Calculated properties

compound, system, functional, remark, result
gas-phase dissociation CoCp(NCMe)⁺ (rearranged) → CoCp + MeCN⁺, NCMe: acetonitrile, ωB97M-V//ωB97X-D3(BJ), not checked against measurements, ΔE_diss(0 K) 7.50 eV
a parallel bilayer of GaS sliding from AbbA BccB to AbbA CaaC stacking, "under a vertical pressure of 4 GPa, sites lettered from the bottom, anions in capitals", rev-vdW-DF2, not checked against measurements, lattice parameter fixed to that of the isolated monolayer 3.600 Å; change in the electrostatic potential step (top vacuum minus bottom vacuum) 74.0 mV; 2D switchable OOP polarization (half the absolute change in dipole moment per area) 0.328 pC/m; maximum lateral force per unit area during interlayer sliding 931 MPa; monolayer (1L) 2D stiffness C11 85.2 N/m; monolayer (1L) 2D stiffness C12 19.5 N/m